Simulation summary

| compound | symmetry | case | functional | result |
|---|---|---|---|---|
| Na3LiGa4Se6 | C2/m | (11-1) surface | r2SCAN+rVV10 | surface energy per unit area 0.53 J m-2 |
| Li2Mg2Si4O11 | No. 2 | - | r2SCAN | formation energy per atom -2.94 eV per atom |